low-density a-InGaZnO4 (ρ = 5.24 g/cm³), O atom (bonded to 2 Ga at 1.76 to 1.79 Å), defect-free, quenched sample 3 | r2SCAN (remark: such values missed their lab check; a learned potential made the glass) | C_Q(¹⁷O): -5.42 MHz | asymmetry parameter η of the electric field gradient tensor: 0.64